Simulation summary

[PET-OMAD-S (machine-learned potential)] K2ZrO3 (space group Pnma), +6.75% shear strain between [001] and [010]: energy relative to the unstrained cell = 4.854 meV/atom, shear stress = 1.288 GPa
[DFT (LDA)] Cu1 Mn1 Ni2 (space group Cmmm, No. 65), uniaxially strained by +0.5% along [100]: largest spin moment on one atom = 2.613 μB, energy relative to the unstrained cell = 0.186 meV/atom, uniaxial stress, positive in tension = 1.089 GPa